DFT results

TlBiF6 (thallium bismuth fluoride) (Amm2) by r²SCAN → shear modulus 30 GPa, elastic modulus 83 GPa
Li2Zr3Ge3 (lithium zirconium germanide) (P63/mcm), spin polarization neglected by r²SCAN → shear modulus 52 GPa, elastic modulus 130 GPa
BC6 (R-3) by r²SCAN → shear modulus 352 GPa, elastic modulus 805 GPa
K2AgCuO4 (potassium silver copper oxide) (Amm2) by r²SCAN → shear modulus 17 GPa, elastic modulus 45 GPa
B2La3N4 (Immm) by r²SCAN → shear modulus 79 GPa, elastic modulus 200 GPa
TaNiB (Cmcm) by PBE → shear modulus 153.7 GPa, elastic modulus 384 GPa
Hf2TiB6 (hafnium titanium boride) (P63/mmc) by r²SCAN → shear modulus 253 GPa, elastic modulus 571 GPa
RbAu5 intermetallic (P6/mmm) by r²SCAN → shear modulus 27 GPa, elastic modulus 74 GPa
Ho4O4(BO3)Cl (P21/c) by r²SCAN+rVV10 → shear modulus 54 GPa, elastic modulus 143 GPa
Ge3LiSbTe5 (R3m) by r²SCAN+rVV10 → shear modulus 21 GPa, elastic modulus 53 GPa
ZrWCoB6 (zirconium tungsten cobalt boride) (Pmma) by r²SCAN → shear modulus 186 GPa, elastic modulus 458 GPa
2H-tin(IV) sulfide by r²SCAN+rVV10 → shear modulus 23 GPa, elastic modulus 56 GPa
BiPt4Te3 (bismuth platinum telluride) (Imm2) by r²SCAN → shear modulus 18 GPa, elastic modulus 50 GPa
BeCs2O4Si (F-43m) by r²SCAN+rVV10 → shear modulus 66 GPa, elastic modulus 165 GPa
LaSnSb4 (lanthanum tin antimonide) (P21/m) by r²SCAN → shear modulus 20 GPa, elastic modulus 52 GPa
ILaTe (Pnma), spin polarization neglected by r²SCAN+rVV10 → shear modulus 13 GPa, elastic modulus 36 GPa
CaLaNiN2 (Cmcm), no spin by r²SCAN → shear modulus 32 GPa, elastic modulus 86 GPa
Fe4S5Sb3 (P1) by PBE → shear modulus 82 GPa, elastic modulus 201 GPa
Ba2MnTiO6 (barium manganese titanium oxide) (R3m) by r²SCAN → shear modulus 72 GPa, elastic modulus 183 GPa
Nb3Ga2 intermetallic (P4/mbm), spin polarization neglected by PBE → shear modulus 98 GPa, elastic modulus 246 GPa
strontium difluoride (P4/nmm) by r²SCAN → shear modulus 29 GPa, elastic modulus 76 GPa [experiment: SrF2 (Fm-3m): shear modulus 34.9 GPa (260 K, Hill average of single-crystal elastic constants), Young's modulus 89 GPa]
layered perovskite K2La2O10Ti3 by r²SCAN → shear modulus 60 GPa, elastic modulus 154 GPa
Ba3AcFe4O12 (barium actinium iron oxide) (Im-3m) by r²SCAN+U → shear modulus 94.3 GPa, elastic modulus 237 GPa
Er2Ir6B (erbium iridium boride) (Cm) by PBE → shear modulus 79 GPa, elastic modulus 211 GPa